Computed values

Formula  System  Theory  Remark  Result
free-standing (001) slab of polar orthorhombic (Pca21) ZrO₂ with 6 cation layers  polar along c, added Cl⁻/H⁺ ion pairs at 1 per 27 Å² cell, anion on the positive face and cation on the negative  HSE06 on r²SCAN+rVV10 geometries  this method missed its lab check; sensitive to the arrangement of H; the k-mesh can miss a band edge  ionisation energy (from the bulk band edge, polarization's positive face) 7.88 eV; ionisation energy (from the bulk band edge, polarization's negative face) 7.55 eV
a free-standing (011) film of 8 cation layers cut from polar orthorhombic (Pca21) Hf0.5Zr0.5O2  polar axis c, Hf and Zr in alternate planes, with 1 HCl taken up on each face per 37 Å² cell  r²SCAN+rVV10  the same calculation in HSE06 missed its lab check; it may have no barrier to the lower form; sensitive to the arrangement of H; only metastable; the k-mesh can miss a band edge  ionisation energy (from the bulk band edge, polarization's positive face) 6.67 eV; ionisation energy (from the bulk band edge, polarization's negative face) 9.27 eV
a free-standing (010) film of 4 cation layers cut from polar orthorhombic (Pmn21) HfO2  indexed on a 3.4 × 5.1 × 3.8 Å cell, bare  one-shot HSE06 on r²SCAN+rVV10 orbitals and geometries  not checked against measurements; the k-mesh can miss a band edge  ionisation energy (mean of both faces) 9.01 eV; electron affinity (mean of both faces) 2.96 eV; theoretical band gap (counting any surface states) 6.06 eV